We ran PET-OMat-S (machine-learned potential) on In2Ga2AlSb5 in C2221 and found that its enthalpy of formation is -0.12 eV/atom.
We ran SevenNet-0 (machine-learned potential) on europium lutetium vanadium selenide (EuLuV2Se8) in I-4m2 and found that its enthalpy of formation is -0.89 eV/atom.
When NbTiCN in I-4m2 is calculated with MACE-MPA-0 (machine-learned potential), the enthalpy of formation is -1.10 eV/atom.
We ran PBE on ordered Mg0.5Zn0.5GeO3 in R3 and found that its enthalpy of formation is -1.85 eV/atom.
We ran LDA on orthorhombic TiNiSi in Pnma (remark: doubtful: it includes the strain energy of another functional's geometry) and found that its enthalpy of formation is -0.89 eV/atom.
We ran r²SCAN+rVV10 on ordered Al1.5In0.5PO5 in P1 (remark: doubtful: it includes the strain energy of another functional's geometry) and found that its enthalpy of formation is -2.79 eV/atom.
When indium aluminum oxide (InAlO3) in R32 is calculated with PBE (remark: doubtful: it includes the strain energy of another functional's geometry), the enthalpy of formation is -2.13 eV/atom.
We ran LDA on ordered Ge1.5Si1.5N4 in Cc (remark: doubtful: it includes the strain energy of another functional's geometry) and found that its enthalpy of formation is -0.95 eV/atom.
We ran PBE on GeN4SiSn in P21/m (remark: doubtful: it includes the strain energy of another functional's geometry) and found that its enthalpy of formation is -0.18 eV/atom.
We ran LDA on ordered In0.5Al1.5O3 in R3 and found that its enthalpy of formation is -3.05 eV/atom.
When LaAs (Fm-3m) is measured, the formation enthalpy is -73 kcal/mol (NaCl structure). We ran r²SCAN+D3(BJ) on B1 lanthanum monoarsenide (remark: doubtful: it includes the strain energy of another functional's geometry) and found that its enthalpy of formation is -1.86 eV/atom.
When ordered Mg0.125Cd0.375Zn0.5O in P3m1 is calculated with PBEsol, the enthalpy of formation is -1.43 eV/atom.
We ran PBE on ordered CdTe0.25Se0.5S0.25 in P-42m and found that its enthalpy of formation is -0.57 eV/atom.
When Pd12InPb3 in Im-3m is calculated with PBE, the enthalpy of formation is -0.29 eV/atom.
We ran PET-OMat-S (machine-learned potential) on Ni2GaAs in Pmn21 and found that its enthalpy of formation is -0.32 eV/atom.
When CdZrNi2In intermetallic in Cmmm is calculated with PET-OMat-S (machine-learned potential), the enthalpy of formation is -0.22 eV/atom.